Simulation summary

| Compound | Space group | System | Theory | Remark | Result |
|---|---|---|---|---|---|
| an N vacancy with added H near the interface of Al2O3 on GaN(0001) | - | 1.5 Å into the GaN from interface 1, the Ga face, (0001), of GaN against Al2O3 | hybrid DFT (HSE06) | one site in one model; the passivant doesn't stay bonded at the defect; its depth differs with its charge; this method missed its lab check | isotropic 69Ga hyperfine parameter at the most spin-polarized atom in charge state +3 940.9 MHz |
| amorphous In-Ga-Zn-O (In:Ga:Zn = 2:1:3) | - | O atom (bonded to 1 In, 2 Ga and 1 Zn; 3.30 Å from the defect) at an O vacancy with one H 3.7 Å away (charge +1; as H on metal; the missing O was bonded to 3 In and 2 Zn; the metals nearest to the vacant site are Zn at 2.2 Å, In at 2.2 Å, In at 2.3 Å, In at 2.5 Å and Zn at 2.5 Å) | DFT (r2SCAN) | not checked against measurements; a learned potential made the glass; without the cell's charged background, about 0.2 eV higher per unit of positive charge; with the core hole its sign may differ | initial-state O 1s binding energy relative to the average for oxygen in the defect-free film 0.72 eV; initial-state chemical shift of the O 1s XPS binding energy from the same atom's defect-free value 0.00 eV |
| Ru(0001), with a quarter layer of O in hcp hollows (2×2) | - | band of the umbrella of CH3 bonded to three Ru (one mode per cell) at the reacting site after the step AlMe3 → AlMe2* + Me*, 1.0 nm² cell | r²SCAN+rVV10 | not checked against measurements; the product may have lower forms | infrared band strength per cell for out-of-plane polarisation 6.7 km/mol |
| OsAl | Pm-3m | Hf migration by the vacancy mechanism, starting from Hf on Os's site and a vacancy of Os, whose lowest pair has Hf moved to Al's site | PBEsol on r²SCAN geometries | not checked against measurements; an upper bound; activation energies built on it missed their lab check | migration barrier in all three dimensions 3.50 eV; E<sub>saddle</sub>,max (solute hops) − E<sub>min</sub> (solute–vacancy pair) 1.87 eV |
| Rh | Fm-3m | Mn-O pair (Mn on Rh's site and interstitial O), 108-site cell, 1.81 Å separation, no common host neighbours, O with 3 Rh neighbours | DFT (r2SCAN) | - | excess relaxation volume of the pair over the two separated defects combined -1.7 Å^3; largest displacement among the host lattice atoms 0.25 Å; QTAIM atomic charge q(Mn) 1.01 e; closest Mn-Rh contact 2.52 Å; displacement of Mn from the ideal lattice site 0.26 Å; QTAIM atomic charge q(O) -0.92 e |
| a shorted capacitor of polar (Pca21) ZrO2 (001) between W(110) electrodes | - | 8 cation planes thick, bcc W strained to fit the film, abrupt single-domain model, polarization counted from cubic fluorite, with 1/2 O added for each outermost cation at its top interface, polarized away from the top interface | RPBE on r²SCAN+rVV10 geometries | the same calculation in HSE06 missed its lab check | electron barrier Φ<sub>e</sub> at the interface with negative bound polarization charge 1.30 eV; electron injection barrier at the electrode to which the polarization points 1.70 eV; Schottky barrier for holes Φ<sub>Bp</sub> (P away from the contact) 2.64 eV; hole injection barrier at the electrode to which the polarization points 2.25 eV |
| elementary step CH<sub>2</sub>N* → HCN* + H* on the Al/Cu-terminated η2-CuAl(001) surface, with cell axes ordered b < c < a | - | - | r²SCAN+rVV10//rev-vdW-DF2 | the same calculation in rev-vdW-DF2 missed its lab check | activation energy from the adsorbed reactant 1.42 eV |
| surface reaction SiCl<sub>4</sub>* → SiCl<sub>3</sub>* + Cl* on silicon-terminated CoSi<sub>2</sub>(111) precovered with 3.4 acac/nm² | - | 1.49 nm² cell, acac: acetylacetonate | optB88-vdW//rev-vdW-DF2 | the same calculation in rev-vdW-DF2 missed its lab check on clean surfaces' barriers; the layer has a lower arrangement that the search missed; the barrier may be too high, as the path starts above the reactants' lowest state; the surface itself rearranges; counts from the reactant's rearranged layer; the top may be too high, as its layer is in a higher form than the reactant's; the barrier may be too low, as DFT didn't follow the whole path | energy of the activated complex relative to the reactant in the gas phase 0.10 eV |
| an O vacancy holding one H in amorphous In-Si oxide (In:Si = 5:1) | - | - | DD-PBE0 | a learned potential made the glass; not checked against measurements; some of its traps are shallow in r2SCAN, and may ionise in a larger cell; leaves out sites that trap nothing; at some sites another trap is over 1 eV lower | SD of the (+1/-1) CTL over sites 0.34 eV; standard deviation over sites of the transition level ε(+1/-1), including any exothermic hop at each charge 0.32 eV |
| initial complex formed between In(CH<sub>3</sub>)<sub>2</sub>(OH) and H<sub>2</sub>O in the gas phase before protolytic cleavage to In(CH<sub>3</sub>)(OH)<sub>2</sub> and CH<sub>4</sub> | - | calculated as a singlet | ωB97X-D3(BJ) | - | S<sub>rel</sub> (298 K, 1 bar, separated reactants as zero) -143.5 J/(mol K); O–H distance for the extra bond between the two reactants 1.76 Å; MBO(O–H) for the additional bond between reactants 1 and 2 0.12; net Hirshfeld charge on the first reactant moiety -0.07 e |
| Si(100)-(2×1) with the dangling bond of every dimer atom saturated by one F | - | F atom (in C5H2F6O2; bonded to C; F-C 1.33 Å; one of 3 alike) of reacted hexafluoroacetylacetone (enol) (inserted into a surface Si-Si bond), coverage 0.85 × 10¹⁴ cm⁻² | PBEsol ΔSCF on r²SCAN+rVV10 geometries | not checked against measurements; other products may be lower | core-level F 1s binding-energy shift relative to F bonded to C in gaseous Hhfac, a mean over 3 such atoms -0.88 eV |
| Ruddlesden-Popper Sr5Ti4O13 with 2 La for Sr and 2 Na for Sr in 2 formula units | - | lowest arrangement found, stress-free, space group Cc, the ideal Ruddlesden-Popper cell's axes a ≤ b, single domain at 0 K and fixed strain | DFT-PBEsol | the same calculation in r2SCAN+rVV10 missed its lab check; the cell is polar, so this may be a frozen ferroelectric's response; its symmetry isn't settled | mean static dielectric constant ε<sub>0</sub> 115; static dielectric tensor component ε<sub>aa</sub> 160; total (electronic + ionic) dielectric constant along b 160; static permittivity parallel to the c axis 26.1 |
| Ta<sub>4</sub>N<sub>3</sub> | I4/mmm | H<sub>i</sub> migration, quantum tunneling not included, direction of highest diffusivity, lying in the (001) plane | r²SCAN + harmonic transition-state theory | not checked against measurements | log10 diffusivity (m²/s, T = 100 °C) -45.7; log10 diffusivity (m²/s, T = 400 °C) -27.7; log10 diffusivity (m²/s, T = 800 °C) -19.5; effective activation energy of diffusivity, −k<sub>B</sub> d(ln D)/d(1/T), at 400 °C 2.97 eV; log₁₀[D₀/(m² s⁻¹)] at 400 °C -5.5 |
| the reaction Si2Cl6* → 2 SiCl3* on Co/Si-terminated CoSi(100) precovered with 3.4 PF3 per nm² | - | 1.17 nm² cell | rev-vdW-DF2 | the barrier may be far too high, as the path may not begin at the reactant's lowest pose; further bonds break past the saddle | length of the breaking Si-Si bond at the TS 3.06 Å; magnitude of the imaginary frequency at the transition state in the rigid-slab approximation 123 cm⁻¹; net Bader charge of the adsorbate at the transition state -0.70 e; zero-point energy correction to the forward activation energy -0.03 eV |
| chromium solute at the Σ3[1-10](112) symmetrical tilt grain boundary in body-centered cubic molybdenum | - | one impurity atom per 0.73 nm² | DFT (r2SCAN) | this method missed its lab check | min E<sub>seg</sub> vs. substitutional solute in bulk Mo (E<sub>seg</sub> < 0: segregation favored) -0.04 eV |
| GaInZnO<sub>4</sub> | R3m | Fe dopant on an In site (Fe<sub>In</sub>), ordered cell, 1 × 10²⁰ defects per cm³, each with charge +1 and 4 unpaired electrons, no phonon scattering by free carriers | r²SCAN + T-matrix and Boltzmann transport | this method missed its lab check on dopants that give free carriers; the defect's scattering is probably a little low; leaves out scattering by the defect's spin or reorientation; the change in the bonds probably reaches beyond the atoms calculated; the real, disordered material conducts heat much less well | average phonon-defect scattering rate at 0.5 THz 0.041 ns⁻¹; average phonon-defect scattering rate at 1 THz 0.65 ns⁻¹; average phonon-defect scattering rate at 1.5 THz 3.4 ns⁻¹; average phonon-defect scattering rate at 2 THz 11 ns⁻¹; average phonon-defect scattering rate at 3 THz 47 ns⁻¹; average phonon-defect scattering rate at 4 THz 70 ns⁻¹ |
| rocksalt-structured Al<sub>0.75</sub>Sc<sub>0.25</sub>N with 4.17% of its cation sites taken by Ca and 4.17% by Si | - | stress-free, Al<sub>32</sub>Sc<sub>12</sub>Si<sub>2</sub>Ca<sub>2</sub>N<sub>48</sub> SQS supercell, one configuration | DFT (r2SCAN) | not checked against measurements | a-axis length 4.206 Å |
| bare Ni(111) | - | ordered monolayer of the amine C6H7N (R-NH2 → RNH2*, R = phenyl), 4.81 molecules per nm², 2 per cell | optB88-vdW on rev-vdW-DF2 geometries | not checked against measurements; uncertain by about 0.2 μB | Δμ<sub>spin</sub> of the ferromagnetic slab (coated − uncoated) -0.3 μB per molecule |
| product complex of the gas-phase protolysis Ti(N(CH3)2)2Cl2 + HCOOH → Ti(N(CH3)2)(HCOO)Cl2 + HN(CH3)2 | - | calculated as a singlet | ωB97X-D3(BJ) | - | d(H–N) for the bond formed by the reaction 1.02 Å; MBO of the H–N bond that forms in the reaction 0.94 |
| SiC | P6<sub>3</sub>mc | recoiling Si atom, 4H polytype, PKA on one of the polytype's inequivalent sites, bonded to 4 C, 192-atom supercell at 0 K, recoil about 3° from [11-20] and 37° from a bond to a neighbour, impact parameter 0.2 Å with the Si atom 3.1 Å ahead, single trajectory at 56.3 eV recoil energy | r²SCAN molecular dynamics | - | potential energy increase ΔU with respect to the ideal lattice after 3.44 fs 5.95 eV; potential energy increase ΔU with respect to the ideal lattice after 5.2 fs 10.80 eV; potential energy increase ΔU with respect to the ideal lattice after 7.71 fs 14.46 eV; potential energy increase ΔU with respect to the ideal lattice after 11.21 fs 26.40 eV; potential energy increase ΔU with respect to the ideal lattice after 16.75 fs 23.86 eV; potential energy increase ΔU with respect to the ideal lattice after 24.91 fs 29.53 eV |
| wurtzite-type Zn<sub>0.67</sub>Mg<sub>0.33</sub>O containing 4.17 at.% substitutional sulfur on an anion basis | - | cell relaxed to zero stress, single Zn<sub>32</sub>Mg<sub>16</sub>O<sub>46</sub>S<sub>2</sub> SQS, all units switched together via the layered hexagonal phase | r²SCAN+rVV10 | this method missed its lab check; real films switch at far lower fields | ideal coercive field from the steepest point of the switching energy profile, forward 12.2 MV/cm; intrinsic E<sub>c</sub> from the steepest slope of the path (backward) 11.4 MV/cm |
| hydroxylated hexagonal La2O3(0001), with 10.0 OH per nm² | - | band of the bend of OH bonded to three La (mixed with the antisymmetric La-O stretch of OH bonded to three La; the 6th highest in wavenumber of 6 such; 6 modes per cell), 1.2 nm² cell | rev-vdW-DF2 | such values missed their lab check in r2SCAN+rVV10; one of several forms of this termination | intensity-weighted average harmonic wavenumber 409 cm⁻¹ |
| TiAl | P4/mmm | L10 structure, in shear on (001) along [100], other stresses relaxed | DFT (r2SCAN) | run without spin, though a magnetic state lies lower at the highest stress | shear stress based on instantaneous area at a shear strain γ of 1.4% 1.74 GPa; shear stress based on instantaneous area at a shear strain γ of 3.5% 4.32 GPa; shear stress based on instantaneous area at a shear strain γ of 7% 8.42 GPa; shear stress based on instantaneous area at a shear strain γ of 10.5% 12.1 GPa; shear stress based on instantaneous area at a shear strain γ of 14% 15.1 GPa; shear stress based on instantaneous area at a shear strain γ of 17.5% 17.0 GPa |
| bilayer of SnSSe (S-Sn-Se from the bottom) on SnSSe (Se-Sn-S from the bottom) midway between AcB CaB and AcB AbC stacking | - | site letters run upward through the stack, cations lowercase and anions uppercase | DFT (LDA) | not checked against measurements | energy relative to AcB CaB stacking 26.77 meV per unit cell; vdW gap d<sub>vdW</sub> (atomic plane to atomic plane) 2.864 Å |